At the HSE06 level, ordered Rb₀.₅K₀.₅P₃ (P4/mcc, #124) shows a volume of 33.6 Å³/atom.
At the PBEsol level, Ge5 Si5 Sn4 (R3m, #160) shows a theoretical band gap of 0.00 eV.